Simulation summary

AM05 gives MgGeN2 (R3m) (+0.5% uniaxial strain along [0001]) an energy relative to the unstrained cell of 0.332 meV/atom and a uniaxial stress, positive in tension of 1.358 GPa.

DFT-r2SCAN gives SrPdF6 (Fm-3m) (+2% biaxial strain parallel to (001)) an energy relative to the unstrained cell of 6.376 meV/atom and a mean in-plane stress, positive in tension of 2.386 GPa.

DFT (LDA) predicts that ScInAl2N4 (R-3m) (-3.6% biaxial strain parallel to (0001)) has an energy relative to the unstrained cell of 49.35 meV/atom and a mean in-plane stress, positive in tension of -23.46 GPa.

DFT-PBEsol gives B4PAsSb2 (I-42m) (-1.5% biaxial strain parallel to (001)) an energy relative to the unstrained cell of 5.835 meV/atom and a mean in-plane stress, positive in tension of -4.234 GPa.

DFT-PBEsol predicts that ordered Cd0.6Hg0.4Se (I-4m2) (uniaxial strain ∥ [100]: -1%) has an energy relative to the unstrained cell of 0.372 meV/atom and a uniaxial stress, positive in tension of -0.423 GPa.

MACE-MPA-0+D3(BJ) (machine-learned potential) gives orthorhombic CuGeO3 (Pmma) (+1% biaxial strain in the (001) plane, other dimensions held) (remark: not the ground state) an energy relative to the unstrained cell of 1.315 meV/atom and a mean in-plane stress, positive in tension of 1.717 GPa.

DFT-r2SCAN gives ScBiS3 (R3c) (uniaxial strain ∥ [1-100]: -0.8%) an energy relative to the unstrained cell of 0.318 meV/atom and a uniaxial stress, positive in tension of -0.535 GPa.

WC gives cubic magnesium silicide (+2% biaxial strain parallel to (110)) an energy relative to the unstrained cell of 6.496 meV/atom and a mean in-plane stress, positive in tension of 2.416 GPa.

DFT-r2SCAN gives Rb2HfBr4I2 (C2/m) (-1.2% uniaxial strain along [010]) an energy relative to the unstrained cell of 0.300 meV/atom and a uniaxial stress, positive in tension of -0.216 GPa.

SevenNet-l3i5+D3(BJ) (machine-learned potential) gives MgSeO4 (I-4) (+1.5% biaxial strain in the (001) plane) an energy relative to the unstrained cell of 0.273 meV/atom and a mean in-plane stress, positive in tension of 0.167 GPa.

DFT-r2SCAN gives ordered Mg0.6Zn0.4O (C2/m) (-0.75% biaxial strain parallel to (010)) an energy relative to the unstrained cell of 1.266 meV/atom and a mean in-plane stress, positive in tension of -2.882 GPa.

DFT-PBEsol gives ScGaAlN3 (P3m1) (+0.5% uniaxial strain along [1-100]) an energy relative to the unstrained cell of 0.261 meV/atom and a uniaxial stress, positive in tension of 1.855 GPa.

PET-OMAD-S+D3(BJ) (machine-learned potential) predicts that reidite (zirconium silicate) (I41/a) (+2.4% equibiaxial strain in (001), other strain components zero) has an energy relative to the unstrained cell of 20.66 meV/atom and a mean in-plane stress, positive in tension of 13.56 GPa.

DFT-r2SCAN gives ordered MgSe0.5Te0.5 (P3m1) ([0001]–[1-100] shear strain: +6.75%) an energy relative to the unstrained cell of 5.510 meV/atom and a shear stress of 0.860 GPa.

PET-MAD-S 1.6 (machine-learned potential) gives Cs2PoI6 (I4/m) (+4.5% equibiaxial strain in (001), other strain components zero) an energy relative to the unstrained cell of 11.92 meV/atom and a mean in-plane stress, positive in tension of 0.738 GPa.

DFT-PBEsol predicts that rock-salt ZnO (Fm-3m) (+1% uniaxial strain along [001]) has an energy relative to the unstrained cell of 0.390 meV/atom and a uniaxial stress, positive in tension of 1.381 GPa.